First-principles data

r2SCAN+rVV10 predicts that TiNiTe₄ (P4/nbm, No. 125) (remark: the magnetic order is undecided) has a largest atomic moment of 0.10 μB, a magnetisation of 0.01 T, a size of the spin polarisation at Fermi level of 40 % and a lead of parallel spins over the best other order of 0.0 meV per magnetic atom.
r²SCAN predicts that BeFeSi (P4/nmm, No. 129) has a largest atomic moment of 2.23 μB, a magnetisation of 0.73 T, a size of the spin polarisation at Fermi level of 21 % and a lead of parallel spins over the best other order of 33 meV per magnetic atom.
r²SCAN predicts that Fe₂Cs₃Br₉ (R3̄c, No. 167) has a largest atomic moment of 3.89 μB, a magnetisation of 0.00 T and a lead of parallel spins over the best other order of -8 meV per magnetic atom.
r²SCAN gives ThFeCH (Pmmm, No. 47) a largest atomic moment of 2.14 μB, a magnetisation of 0.00 T, a size of the spin polarisation at Fermi level of 0.00 % and a lead of parallel spins over the best other order of -210 meV per magnetic atom.